According to LDA (VWN), a (001)-oriented rock-salt AlAs surface (Fm-3m, No. 225) (thickness t = 10.5 Å) has a DOS within ~0.2 eV of EF of 0.399 states/eV per atom. At the PBE level, the (010) surface of W2Co2BP (Pmn21) (5.8 Å film) shows a DOS within ~0.2 eV of EF of 1.040 states/eV per atom. According to PBEsol, a (010)-oriented Mo3Al surface (Immm, No. 71) (thickness t = 4.4 Å) has a DOS within ~0.2 eV of EF of 1.111 states/eV per atom. According to PBE, a (001)-oriented rock-salt TaC surface (thickness t = 13.3 Å) has a DOS within ~0.2 eV of EF of 0.277 states/eV per atom. At the PBEsol level, a (010)-oriented Ni2AlAs surface (Pmc21, No. 26) (thickness t = 5.6 Å) shows a DOS within ~0.2 eV of EF of 0.580 states/eV per atom. According to PBE, a (100)-oriented LaAu2Si2 surface (I4/mmm, No. 139) (thickness t = 4.4 Å) (remark: doubtful) has a DOS within ~0.2 eV of EF of 0.392 states/eV per atom. According to PBE+SOC, AgInSn (P3m1, No. 156) has a DOS within ~0.2 eV of EF of 0.445 states/eV per atom. At the PBEsol level, a (010)-oriented NiCu5 surface (C2/m, No. 12) (thickness t = 7.2 Å) shows a DOS within ~0.2 eV of EF of 0.434 states/eV per atom.